Crystal & Space group & System & Theory & Remark & Result \\
\hline
post-perovskite IrCaO$_3$ & - & - & vdW-DF-cx & doubtful & spin polarisation near the Fermi level -5.87 % \\
Nd2MnReGe2 & P-4m2 & 1 + 1 superlattice & TM & - & spin polarisation near the Fermi level 34.42 %; largest local spin magnetic moment μ$_{spin}$ 3.113 μB \\
intermetallic Ir$_3$PtCoNi & No. 7 & superlattice period 2 + 2 & HSE06 & doubtful: the cells may be in different spin or electronic states, so their differences needn't come from the stated change & spin polarisation near the Fermi level -0.31 %; largest local spin magnetic moment μ$_{spin}$ 2.297 μB \\
FeRuNi2Au4 & P4mm & 1 + 1 superlattice & r2SCAN & - & spin polarisation near the Fermi level -30.35 %; largest local spin magnetic moment μ$_{spin}$ 3.194 μB \\
intermetallic BaCo$_3$Pb$_2$ & No. 191 & - & r2SCAN & doubtful & spin polarisation near the Fermi level -41.05 %; largest local spin magnetic moment μ$_{spin}$ 1.405 μB \\
TiHfI$_5$Br & No. 8 & superlattice period 1 + 1 & r2SCAN+D3(BJ) & doubtful: the k-mesh, or the interpolation on it, may be too coarse & spin polarisation near the Fermi level 52.67 %; largest local spin magnetic moment μ$_{spin}$ 0.745 μB \\
manganese iron germanide Mn$_2$FeGe & No. 216 & - & r2SCAN & doubtful: the average over energy may be far from the value at the Fermi level itself, and can even change the other way & spin polarisation near the Fermi level -12.91 % \\
intermetallic Sc$_6$Ru$_4$FeCo & No. 123 & superlattice period 1 + 1 & PBEsol & - & spin polarisation near the Fermi level -21.76 %; largest local spin magnetic moment μ$_{spin}$ 1.734 μB \\
Al2 Cr1 Mo1 Nb2 V2 & Pm, #6 & 1/1 SL & v2-sregTM & - & spin polarisation near the Fermi level -14.14 %; largest local spin magnetic moment μ$_{spin}$ 1.288 μB \\
intermetallic Ti$_3$Pb & No. 223 & - & r2SCAN & - & spin polarisation near the Fermi level -1.87 %; largest local spin magnetic moment μ$_{spin}$ 0.921 μB \\
Sr2Fe2Bi2N & C2/m & - & HSE06 & not the ground state & spin polarisation near the Fermi level 3.85 %; largest local spin magnetic moment μ$_{spin}$ 2.896 μB \\
cobalt nickel tin silicide Co$_2$Ni$_2$SnSi & No. 26 & superlattice period 1 + 1 & r2SCAN & - & spin polarisation near the Fermi level -26.48 %; largest local spin magnetic moment μ$_{spin}$ 1.261 μB \\
neodymium rhenium germanide NdReGe & No. 129 & - & r2SCAN & - & spin polarisation near the Fermi level 45.31 %; largest local spin magnetic moment μ$_{spin}$ 2.959 μB \\
iridium cobalt germanide IrCoGe & No. 129 & - & r2SCAN & - & spin polarisation near the Fermi level -65.49 %; largest local spin magnetic moment μ$_{spin}$ 1.581 μB \\
Mn4FeCoGe2 & P-4m2 & 1 + 1 superlattice & optB86b-vdW & doubtful: the average over energy may be far from the value at the Fermi level itself, and can even change the other way & spin polarisation near the Fermi level 59.00 % \\
SmBiO2Br2 & P4mm & 1 + 1 superlattice & LDA (VWN) & - & spin polarisation near the Fermi level 99.00 %; largest local spin magnetic moment μ$_{spin}$ 5.133 μB \\
manganese gallium selenide Mn$_2$Ga$_2$Se$_5$ & - & nanosheet, parallel bilayer, Se-on-Se stacking & BEEF-vdW & doubtful & spin polarisation near the Fermi level 14.16 % \\
DyKO₂ & #166 & - & MS-B86bl & - & spin polarisation near the Fermi level -100 %; largest local spin magnetic moment μ$_{spin}$ 4.758 μB \\
SrCo2Ga & Pmmn & - & optB88-vdW & - & spin polarisation near the Fermi level -39.42 %; largest local spin magnetic moment μ$_{spin}$ 1.212 μB \\
Cr2Ru3Rh3Zn4 & Pmmm & 2 + 2 superlattice & PBEsol & - & spin polarisation near the Fermi level 27.13 % \\